DFT results

rev-vdW-DF2 predicts that the elementary step TiF<sub>2</sub>* → TiF* + F* on the Al termination of Al<sub>3</sub>Ti(110) at 10.7 nm⁻² C precoverage (simulation cell of 1.4 nm² in the surface plane) (remark: the layer has a lower arrangement that the search missed; the saddle has no imaginary mode on a rigid slab; the surface itself rearranges; counts from the reactant's rearranged layer; the top may be too high, as its layer is in a higher form than the reactant's; may include a further rebuilding of the surface; the saddle is mainly another motion than the bond's breaking) has a titanium-fluorine distance in the activated complex (bond being broken) of 3.97 Å, a net adsorbate charge at the transition state from Bader analysis of -0.27 e and a zero-point energy contribution to the forward activation barrier of -0.02 eV.